Computed values

We ran harmonic transition-state theory on optB88-vdW//rev-vdW-DF2 on Al(CH₃)₃I* → Al(CH₃)₃* + I* on Mo(111) (remark: the same calculation in rev-vdW-DF2 missed its lab check on barriers) and found that its 200 °C forward rate constant, log10(k/s⁻¹) is 10.1, its 300 °C forward rate constant, log10(k/s⁻¹) is 10.4, its 400 °C forward rate constant, log10(k/s⁻¹) is 10.7 and its log10 of the reverse rate coefficient in s⁻¹ per surface site at 300 °C, for unit coverages of the reacting species is -5.8.
When the elementary step Ti(NH)F₃* → Ti(NH)F₂* + F* at the N/Ti-terminated (100) surface of TiN is calculated with harmonic transition-state theory on RPBE//rev-vdW-DF2, the 200 °C forward rate constant, log10(k/s⁻¹) is -0.5, the 300 °C forward rate constant, log10(k/s⁻¹) is 2.0, the 400 °C forward rate constant, log10(k/s⁻¹) is 3.8 and the log10 of the reverse rate coefficient in s⁻¹ per surface site at 300 °C, for unit coverages of the reacting species is 4.5.
When W(CO)₄* dissociation into W(CO)₃* and CO* on W(110) is calculated with harmonic transition-state theory on r²SCAN+rVV10//rev-vdW-DF2 (remark: the same calculation in rev-vdW-DF2 missed its lab check on barriers; the barrier may be far too high, as the path may not begin at the reactant's lowest pose), the 200 °C forward rate constant, log10(k/s⁻¹) is 5.9, the 300 °C forward rate constant, log10(k/s⁻¹) is 7.1, the 400 °C forward rate constant, log10(k/s⁻¹) is 7.9 and the log10 of the reverse rate coefficient in s⁻¹ per surface site at 300 °C, for unit coverages of the reacting species is 6.3.
When the reaction SiClI3* → SiClI2* + I* on Si-terminated TaSi2(10-12) is calculated with harmonic transition-state theory on optB88-vdW//rev-vdW-DF2 (remark: the same calculation in rev-vdW-DF2 missed its lab check on barriers), the 200 °C forward rate constant, log10(k/s⁻¹) is 11.6, the 300 °C forward rate constant, log10(k/s⁻¹) is 11.8, the 400 °C forward rate constant, log10(k/s⁻¹) is 11.9 and the log10 of the reaction probability per gas-surface collision at 300 °C is 0.0.
We ran harmonic transition-state theory on rev-vdW-DF2 on CH₂OH* → CHOH* + H* on Ru(101̄5) (remark: this method missed its lab check on barriers) and found that its 200 °C forward rate constant, log10(k/s⁻¹) is 9.8, its 300 °C forward rate constant, log10(k/s⁻¹) is 10.5, its 400 °C forward rate constant, log10(k/s⁻¹) is 10.9 and its log10 of the reverse rate coefficient in s⁻¹ per surface site at 300 °C, for unit coverages of the reacting species is 7.6.
We ran harmonic transition-state theory on RPBE//rev-vdW-DF2 on C–C bond cleavage (C2* → 2 C*) on the Si-terminated (111) surface of NiSi₂ (remark: the surface itself rearranges; a much lower path may exist) and found that its 200 °C forward rate constant, log10(k/s⁻¹) is -18.3, its 300 °C forward rate constant, log10(k/s⁻¹) is -12.9, its 400 °C forward rate constant, log10(k/s⁻¹) is -9.1 and its log10 of the reverse rate coefficient in s⁻¹ per surface site at 300 °C, for unit coverages of the reacting species is 1.6.
We ran harmonic transition-state theory on RPBE//rev-vdW-DF2 on the reaction Mo((CH3)3CN)2(N(CH3)2)(NH)* + H* → Mo((CH3)3CN)2(NH)* + HN(CH3)2* on Mo/N-terminated β-Mo2N(001) (remark: the program warned about an electronic state; the saddle is only one stage's, and another may be higher; DFT didn't follow the whole path) and found that its log10 of the forward rate constant in site⁻¹ s⁻¹ at 200 °C and unit coverages is -4.8, its log10 of the forward rate constant in site⁻¹ s⁻¹ at 300 °C and unit coverages is -1.7, its log10 of the forward rate constant in site⁻¹ s⁻¹ at 400 °C and unit coverages is 0.5 and its log10 of the reverse rate coefficient in s⁻¹ per surface site at 300 °C, for unit coverages of the reacting species is -2.7.
When the surface reaction Ta(NH₂)I₃(a) → Ta(NH₂)I₂(a) + I(a) on the N termination of ε-TaN(101̄1) is calculated with harmonic transition-state theory on r²SCAN+rVV10//rev-vdW-DF2 (remark: the same calculation in rev-vdW-DF2 missed its lab check on barriers; further bonds break past the saddle), the 200 °C forward rate constant, log10(k/s⁻¹) is 12.0, the 300 °C forward rate constant, log10(k/s⁻¹) is 12.0, the 400 °C forward rate constant, log10(k/s⁻¹) is 12.0 and the log10 of the reverse rate coefficient in s⁻¹ per surface site at 300 °C, for unit coverages of the reacting species is 7.1.